Calculated properties

La-doped wurtzite GaN with La on 8.33% of cation sites, (0001) thin film under +3% biaxial strain, one quasirandom Ga44La4N48 supercell, monodomain state by PBEsol (remark: not checked against measurements) => e33 1.30 C m⁻², e31 -0.20 C m⁻², e15 -0.17 C m⁻², effective piezoelectric stress coefficient e31,f of a clamped film -0.60 C m⁻²
Sc-doped wurtzite AlN with Sc on 25% of cation sites, (0001) thin film under 0% biaxial strain, one quasirandom Al36Sc12N48 supercell, monodomain state by r2SCAN+rVV10 (remark: not checked against measurements) => e33 2.25 C m⁻², e31 -0.72 C m⁻², e15 -0.26 C m⁻², effective piezoelectric stress coefficient e31,f of a clamped film -1.90 C m⁻²